Computed values

MPB, on PBEsol with the gap of HSE06 gives SrGeTeO6 (P312) (gap: HSE06) a short-wavelength limit of anomalous group-velocity dispersion in a waveguide of 604 nm.
MPB, on r2SCAN with the gap of HSE06 predicts that alpha-Al2O3 (R-3c) has a short-wavelength limit of anomalous group-velocity dispersion in a waveguide of 486 nm.
MPB, on r2SCAN with the gap of HSE06 gives Y6WO12 (R-3) a short-wavelength limit of anomalous group-velocity dispersion in a waveguide of 619 nm.
MPB, on r2SCAN with the gap of HSE06 gives barium tetragermanate-type BaSi4O9 (P321) a short-wavelength limit of anomalous group-velocity dispersion in a waveguide of 554 nm.
MPB, on r2SCAN with the gap of HSE06 gives PbTi2SnO6 (P4/mmm) (remark: the shortest wavelength that was tried) a short-wavelength limit of anomalous group-velocity dispersion in a waveguide of 674 nm.
MPB, on r2SCAN with the gap of HSE06 predicts that SrZn2O3 (Cmc21) has a short-wavelength limit of anomalous group-velocity dispersion in a waveguide of 781 nm.
MPB, on r2SCAN+rVV10 with the gap of HSE06 predicts that Rb2CdGeTe4 (I-42m) (remark: the shortest wavelength that was tried) has a short-wavelength limit of anomalous group-velocity dispersion in a waveguide of 1059 nm.
MPB, on r2SCAN with the gap of HSE06 gives GeSi7 (P-43m) (remark: the shortest wavelength that was tried) a short-wavelength limit of anomalous group-velocity dispersion in a waveguide of 1433 nm.